Calculated properties

When the band of the O-H stretch of weakly hydrogen-bonded OH bonded to Ga and In (one mode per cell) at the reacting site before the step O-H* + O-SiH3* → (O)2SiH2* + H2 (earlier: SiH3(NiPr2) binds at O-H and loses NiPr2 as HNiPr2) on amorphous InGaZnO4 with 6.9 OH per nm² (1.2 nm² cell) is calculated with DFT-PBEsol (remark: not checked against measurements; one small patch, and a learned potential made the glass; rough, from few k-points), the infrared intensity per cell, sum of the two in-plane polarizations is 460 km/mol.

When gaseous SiH2FI (name: fluoroiodosilane) is calculated with binary-encounter-Bethe (BEB) theory on G0W0 levels//ωB97X-D3(BJ) (remark: not checked against measurements), the 12 eV total electron ionisation (EI) cross-section is 0.588 Å², the 15 eV total electron ionisation (EI) cross-section is 2.01 Å², the 20 eV total electron ionisation (EI) cross-section is 4.27 Å², the 30 eV total electron ionisation (EI) cross-section is 7.37 Å², the 50 eV total electron ionisation (EI) cross-section is 9.49 Å² and the 70 eV total electron ionisation (EI) cross-section is 9.75 Å².